Calculated properties

1. CaZnSi in C2/m: DFT-PBEsol lowest optical phonon frequency at Γ (imaginary shown as negative) 93.04 cm-1, λ<sub>e</sub>-ph 0.331, conduction-electron mean free path at room temperature 8.942 nm
2. CrIr<sub>5</sub> in Cmmm: DFT-HSE06 density of states within about 0.2 eV of the Fermi energy 0.583 states/eV per atom, spin polarization ratio near the Fermi energy 25.33 %, maximum spin magnetic moment on a single atom 2.977 Bohr magnetons
3. A15 V<sub>3</sub>Co: MN12-SX calculated band gap 0.00 eV
4. InAl<sub>6</sub>N<sub>7</sub> in R3m: DFT-HSE06 calculated smallest direct gap 2.530 eV